Calculated properties

GeSi4C5 in R3m by PET-MAD-S 1.6 (machine-learned potential) => C44 150.1 GPa
O3-NaCoO2 in R-3m by LAK => volume 9.5 Å³/atom
Co4AgPdSn2 in R3m, No. 160 by PET-OMat-S (machine-learned potential) (remark: without LO-TO splitting) => highest-frequency Γ mode without LO–TO splitting 198 cm^-1
ordered Ge0.5Si2.5N4 in Pm, No. 6, uniaxial strain ε = +1% along [010] by HSE06@PBE => calculated lowest direct bandgap 5.548 eV
CdHg2Zn3Te6 in Cm, No. 8 by HSE06@PBE => calculated lowest direct bandgap 1.121 eV
PtTe in R-3m, No. 166, biaxially strained by +1% in the (0001) plane by DFT (LDA) => DOS near EF (about ±0.2 eV) 0.496 states/eV per atom, average band velocity magnitude at EF 7.797 10⁵ m/s, strain energy 2.125 meV/atom, average in-plane stress (tensile positive) 1.533 GPa
ordered Mg0.125Zn0.875Se in Pm, No. 6 by DFT-PBEsol => heat of formation -0.72 eV atom⁻¹
NiAs-type PtSn in P63/mmc, No. 194 by DFT-PBE => DOS near EF (about ±0.2 eV) 0.391 states/eV per atom, average band velocity magnitude at EF 9.448 10⁵ m/s
Ba2PbSnO6 in Fm-3m, No. 225, under 6 GPa pressure by revTPSS (remark: doubtful: the gap is so narrow that the bands may be crossed or inverted) => calculated lowest direct bandgap 0.041 eV
Ba2ZrPbO6 in Fm-3m by DFT-r2SCAN => density 7.264 g/cm³, ⟨dNN⟩ 2.275 angstrom, cell length a 8.489 angstrom, mean bond length between the Pb site and its 6 nearest neighbours 2.161 angstrom
hcp osmium, biaxially strained by +3% in the (11-20) plane by DFT-r2SCAN => DOS near EF (about ±0.2 eV) 0.630 states/eV per atom, average band velocity magnitude at EF 7.650 10⁵ m/s, strain energy 68.84 meV/atom, average in-plane stress (tensile positive) 24.74 GPa
AlGa5As6 in Cm, No. 8 by GFN1-xTB (tight binding) => volume 23.7 Å³/atom